| compound | space group | system | method | result |
|---|---|---|---|---|
| KAg2BS3 | Pmmn | gap: HSE06, wavelength: 589, thickness: 500 | an independent-particle absorption spectrum (r²SCAN+rVV10, shifted to HSE06's gap) | calculated height of the onset of absorption above the band gap 0.52 eV; spread of the onset of absorption between polarisations 0.62 eV; absorption coefficient at 589 nm 0.06 per μm; limiting solar efficiency of a film 500 nm thick 10.8 %; refractive index at 589 nm 2.44; birefringence at 589 nm 0.489 |
| rhombohedral TiVF₆ | R3̄, rhombohedral | transition: Curie | r²SCAN linear response, Monte Carlo | Curie temperature by linear response 225 K |
| tetragonal FeGe | I4̄m2, tetragonal | spin-paired calculation | r2SCAN | formation energy 0.89 eV/atom |
| Zn3AsI3 | Pm | - | r2SCAN | magnetic moment 0.00 μB/atom |